{"compound": "methyl-functionalized amorphous SiO2 (model of SiOCH) with 2.8 Si-CH3/nm² and 1.4 OH/nm²", "system": "reaction CF3COOH → O2CCF3* + H* (opening one of the surface's Si-O bonds), 1.45 nm² of surface per supercell", "method": "optB88-vdW//r²SCAN+rVV10", "remark": "r2SCAN+rVV10 missed its lab check on barriers; one patch of a glass that a learned potential made; the slab may have a lower form", "Ea from the adsorbed state [eV]": 1.54, "apparent barrier (transition state vs. separated reactants) [eV]": 0.66}